Calculated properties

Crystal; Symmetry; System; Functional; Remark; Result
Th2P2Se; P-3m1; -; LDA+SOC; -; lowest optical phonon at the zone centre (negative if imaginary) 75.57 cm⁻¹
hexagonal tungsten monocarbide; P-6m2; shear strain of +2.25% between the [0001] and [11-20] directions; r2SCAN; -; "density of states within about 0.2 eV of the Fermi level 0.133 states/eV per atom; energy relative to the unstrained cell 5.205 meV/atom; shear stress 7.101 GPa"
RuCuAl4; R-3m; -; r2SCAN; -; resistivity times mean free path, ρλ (along c) 22.15 10⁻¹⁶ Ω m²
AlSiP; P3m1; -4.5% uniaxial strain along [0001]; PBEsol; -; volume 19.9 Å³ per atom
GaAlB2N4; Cm; -; PBEsol; -; electron effective mass 0.74 electron masses
SrCa2F6; P-31m; -; LDA; -; "lowest optical phonon at the zone centre (negative if imaginary) 50.61 cm⁻¹; mean electronic relative permittivity 2.183; long-wavelength refractive index (mean over directions) 1.477; birefringence (extraordinary less ordinary index) -0.043"
BaCaBiTaO6; R3; -; PBEsol; doubtful: two programs disagree under PBEsol; hole mass (harmonic mean over directions) 0.886 m_e
Ag2Cu2InSn; I4mm; -; MACE-MPA-0 (machine-learned potential); -; lowest optical phonon at the zone centre (negative if imaginary) 54.23 cm⁻¹
Sr3YAl8; P3m1; -; AM05; doubtful: it includes the strain energy of another functional's geometry; formation energy -0.26 eV per atom
Mg7Se2Te5; R3m; -; r2SCAN+D3(BJ)+SOC; doubtful: it includes the strain energy of another functional's geometry; formation energy -1.13 eV per atom
SnGeSi6; R3m; -; r2SCAN; -; "lattice constant a 7.935 Å; lattice constant c 9.698 Å; density 3.390 g/cm³; mean distance to the nearest neighbour 2.407 Å"
Al6Si5; R-3c; -0.8% (0001) biaxial strain; r2SCAN; -; volume 19.0 Å³ per atom